Simulation summary

formula  space group  theory  result
Pd5AgS  P4/mmm, No. 123  DFT (r2SCAN)  absorption of a small sphere in water (400 to 700 nm) 17 μm²/μm³; absorption of a small sphere in water (700 to 1350 nm) 4.7 μm²/μm³
ZnMnRuO6  P42nm, No. 102  r2SCAN+U shifted to the HSE06 gap  refractive index at 589 nm (across c) 4.04; refractive index at 589 nm (along c) 3.58
Fe3Rh4Zn  Pmmm, No. 47  DFT (r2SCAN)  electrons per atom (filled shells, Fe 3d) 6.4; band centre from the Fermi level (filled shells, Fe 3d) -4.08 eV; electrons per atom (filled shells, Rh 4d) 8.5; band centre from the Fermi level (filled shells, Rh 4d) -3.02 eV; electrons per atom (filled shells, Zn 3d) 10; band centre from the Fermi level (filled shells, Zn 3d) -7.18 eV
Sc2RhGa3  P63/mmc, No. 194  DFT (r2SCAN)  field gradient Vzz (Sc) 0.60 ×10²¹ V/m²; field gradient's asymmetry (Sc) 0.00; quadrupole coupling size (Sc) 3.19 MHz; highest NQR line (Sc) 0.684 MHz; field gradient Vzz (Rh) 3.54 ×10²¹ V/m²; field gradient's asymmetry (Rh) 0.00
ordered Hf0.25Zr0.75  Pmmn, No. 59  DFT (r2SCAN)  mean Bader charge (Hf) -0.71 e; mean Bader charge (Zr) 0.24 e
Y6SnAs2S3  C2/m, No. 12  DFT (r2SCAN)  nearest neighbours (Y–S) 2.80 Å; nearest neighbours (Y–As) 2.84 Å; nearest neighbours (Y–Sn) 2.95 Å
BaGa4Te7  Pmn21, No. 31  r2SCAN+rVV10  mean Bader charge (Ba) 1.50 e; mean Bader charge (Ga) 0.68 e; mean Bader charge (Te) -0.60 e
MnRh2O4  Fd-3m  r2SCAN+U  highest NQR line (O) 0.264 MHz